DFT results

| compound | system | theory | remark | change in apparent activation energy relative to the clean surface, both measured from the gas phase [eV] |
|---|---|---|---|---|
| HCHO* → HCO* + H* on Ir(111) already carrying 3.9 × 10¹⁴ CH/cm² | 1.03 nm² of surface per periodic cell | rev-vdW-DF2 | this method missed its lab check on clean surfaces' barriers; the saddle is mainly another motion than the bond's breaking; the clean surface's value is doubtful | 0.16 |
| H$_{2}$_ad → 2 H_ad on Rh(211) with a preadsorbed H layer of 15.0 atoms nm⁻² | 1.07 nm² of surface per periodic cell | RPBE//rev-vdW-DF2 | getting through the layer probably has a higher barrier; it binds differently on the clean surface | 0.54 |
| reaction Ru(C6H6)(chd)* → Ru(C6H6)* + chd* on Ru(0001) precovered with 10.1 H per nm² | 1.59 nm² cell, chd: 1,3-cyclohexadiene | rev-vdW-DF2 | this method missed its lab check on clean surfaces' barriers; the search may have missed a lower arrangement of the layer; the clean surface's value is doubtful; only an estimate, as no saddle converged; it binds differently on the clean surface | 4.23 |
| elementary step MoOCl$_{4}$* → MoOCl$_{3}$* + Cl* on B-covered Mo(110) with 23.2 preadsorbed B atoms per nm² | 1.12 nm² of surface per periodic cell | rev-vdW-DF2 | this method missed its lab check on clean surfaces' barriers; it binds differently on the clean surface; the clean surface's value is doubtful | 4.27 |